Task: estimate the r2SCAN+rVV10 result for V2O8S (space group Pnma).
Answer: electron effective mass m_e* along the a direction 0.60 m_e, electron effective mass m_e* along the c direction 7.2 m_e and m_e* along b 7.4 m_e

Q: What does r2SCAN+rVV10 give for Bi2AcRb3Se6 (space group C2/m)?
A: The conduction-band effective mass at 3° from the a axis is 0.50 m_e, the m_e* along b is 0.56 m_e and the electron effective mass at 3° from the normal to the ab plane is 3.4 m_e.

Q: What does r2SCAN+rVV10 give for C16H24MgN2O8 (space group P-1)?
A: The electron effective mass at 19° from [1−10] is 7.8 m_e and the conduction-band effective mass at 14° to the b direction is 22 m_e.

Task: estimate the r2SCAN meta-GGA result for Rb2MnFe(CN)6 (space group R-3m).
Answer: in-plane electron effective mass m*_ab 5.2 m_e

Q: What does r2SCAN+U give for NiZnFrF6 (space group Imma)?
A: The electron effective mass m_e* along the c direction is 3.3 m_e and the electron effective mass m_e* along the a direction is 8.3 m_e.

Q: What does r2SCAN+U give for Ni3Cs4O6 (space group P-1)?
A: The electron effective mass at 13° from [1−11] is 15 m_e and the electron effective mass at 20° from [011] is 22 m_e.

Task: estimate the r2SCAN+rVV10 result for CsAtCl2 (space group R-3m).
Answer: in-plane electron effective mass m*_ab 2.6 m_e and electron effective mass m_e* along the c direction 0.50 m_e

Task: estimate the r2SCAN meta-GGA result for Mg2Al3CrS8 (space group R-3m).
Answer: in-plane electron effective mass m*_ab 1.2 m_e and electron effective mass m_e* along the c direction 1.7 m_e

Q: What does r2SCAN+rVV10 give for haidingerite (CaHAsO4·H2O)?
A: The m_e* along b is 0.51 m_e, the electron effective mass m_e* along the c direction is 0.52 m_e and the electron effective mass m_e* along the a direction is 0.52 m_e.

Q: What does r2SCAN meta-GGA give for TiMgCu2Se4 (space group I-42m)?
A: The in-plane electron effective mass m*_ab is 1.4 m_e and the electron effective mass m_e* along the c direction is 0.63 m_e.

Task: estimate the r2SCAN+U result for La2MgVO6 (space group R-3).
Answer: in-plane electron effective mass m*_ab 9.1 m_e and electron effective mass m_e* along the c direction 3.9 m_e

Q: What does r2SCAN meta-GGA give for BaZn2B2O6 (space group P2_12_12_1)?
A: The m_e* along b is 0.46 m_e, the electron effective mass m_e* along the a direction is 0.48 m_e and the electron effective mass m_e* along the c direction is 0.50 m_e.

Task: estimate the r2SCAN+rVV10 result for SnO (space group Pmn2_1).
Answer: electron effective mass m_e* along the a direction 0.19 m_e, m_e* along b 0.51 m_e and electron effective mass m_e* along the c direction 0.84 m_e

Q: What does r2SCAN+U give for Mn7H4P6O24 (space group P-1)?
A: The electron effective mass at 5° from [110] is 0.47 m_e, the electron effective mass at 12° from [1−10] is 0.49 m_e and the electron effective mass at 8° from the normal to the ab plane is 0.52 m_e.

Task: estimate the r2SCAN+rVV10 result for C4H10N8O8 (space group P2_1/c).
Answer: effective mass of electrons at an angle of 19° to the crystallographic c axis 4.8 m_e, m_e* along b 7.3 m_e and effective electron mass at 19° to the a* axis 11 m_e

Task: estimate the r2SCAN+rVV10 result for LaCa2LiTe4 (space group P2/m).
Answer: effective mass of electrons in the [101] direction 0.29 m_e, m_e* along b 0.30 m_e and effective mass of electrons in the [10−1] direction 4.2 m_e